* Mg3Zn8AlTe12 (P1), (100) surface: r²SCAN (remark: may be polar) surface energy σ 0.39 J/m2
* Sr4Cd2As2Se3 (P-3m1), (01-13) surface: r²SCAN+rVV10 (remark: perhaps lowered by a distortion) surface energy σ 0.88 J/m2
* Ga4Sc2O9 (P-3c1), (11-20) facet: r²SCAN surface energy σ 1.14 J/m2
* RhPt2 (I4/mmm), (102) surface: r²SCAN+rVV10 surface energy σ 2.39 J/m2
* Al2CuSiO6 (P1), (001) facet: r²SCAN+U (remark: may be polar) surface energy σ 1.59 J/m2
* Ca3Ga3Ge2SbO14 (P321), (21-31) surface: GGA-PBEsol surface energy σ 1.10 J/m2
* V4MgO8 (Imm2), (101) facet: r²SCAN surface energy σ 1.01 J/m2
* SnIrTi6O (Pmn21), (012) facet: GGA-PBEsol surface energy σ 2.00 J/m2
* Zn9Ir2Ru (P-3m1), (10-12) facet: r²SCAN surface energy σ 1.19 J/m2
* Li3SbSe4 (Pna21), (110) facet: r²SCAN+rVV10 surface energy σ 0.36 J/m2
* CsScO2 (P63/mmc), (10-12) surface: r²SCAN surface energy σ 0.30 J/m2
* HfMo7N12 (Cm), (11-4) surface: GGA-PBEsol surface energy σ 1.87 J/m2
* BeGeAs2 (I-42d), (100) facet: r²SCAN surface energy σ 0.98 J/m2
* NaMgPt6Ag2B2 (P6/mmm), (10-11) surface: r²SCAN surface energy σ 1.32 J/m2
* Sc7GaAs8O32 (I-42m), (110) facet: r²SCAN surface energy σ 0.65 J/m2
* MgTlI3 (Pnma), (102) facet: r²SCAN surface energy σ 0.12 J/m2